{"formula": "ordered FeS0.5Se0.5", "sg": "P4/nmm", "case": "+1.5% biaxial strain in the (001) plane", "xc": "PW91", "remark": "doubtful", "density of states within about 0.2 eV of the Fermi energy [states/eV per atom]": 0.629}
{"formula": "WPtSe4", "sg": "P3m1", "xc": "vdW-DF-C09", "density of states within about 0.2 eV of the Fermi energy [states/eV per atom]": 0.196}